Computed values

According to HSE06, PbS3 (#11) has a computed minimum vertical gap between the valence and conduction bands of 0.70 eV.
At the DD-RSH-CAM with spin-orbit coupling level, CuGaTe4Zn2 (#121) shows a computed DD-RSH-CAM E_g(min. direct) − E_g(fundamental) of 0.06 eV.
According to HSE06, as a correction to r²SCAN+rVV10, the (110) facet of FeNiSb2Zr2 (#122) has an ionization energy of the lowest-energy surface (HSE06) of 4.20 eV and an electron affinity χ calculated with HSE06 of 3.25 eV.
According to a learned potential, on a structure that the potential relaxed and DFT didn't, Ba2Mg3N3 (P63/mcm) has a MLIP-relaxed volume (no DFT relaxation) of 19.00 Å³/atom, an energy of formation ΔE_f from a machine-learned interatomic potential at the geometry optimized with that potential rather than DFT of -0.392 eV/atom and a machine-learned force field energy above the hull of competing phases (MLFF-optimised geometry, not optimised by DFT) of 365 meV atom⁻¹.
At the r2SCAN level, AsCs5Mo4O16 (#2) shows a bulk modulus B_0 of 18 GPa.
At the r2SCAN level, In4N3Ni12 (#229) shows a modulus of elasticity in shear of 66 GPa and an E-modulus of 178 GPa.
At the r²SCAN+rVV10 level, B8Ir8K5 (#139) shows a bulk modulus B_0 of 53 GPa.
According to HSE06, KNb13O33 (P1) has a computed band gap of 3.28 eV.
According to HSE06, SrZn4Se5 (P213) has a computed band gap of 2.47 eV.
At the r2SCAN level, LaBO3 (P213) shows a crystallographic density D_x of 4.67 g cm⁻³ and a cohesive energy per atom of 6.96 eV/atom. When LaBO3 (high-temperature monoclinic, P21/m) is measured, the density is 5.12 g/cm³ (X-ray density).
At the r2SCAN level, ScNbO4 (C2/m) shows a bulk modulus B_0 of 166 GPa.
According to r2SCAN, Ba3Ir2O9 (P63/mmc) has a modulus of elasticity in shear of 21 GPa and an E-modulus of 56 GPa.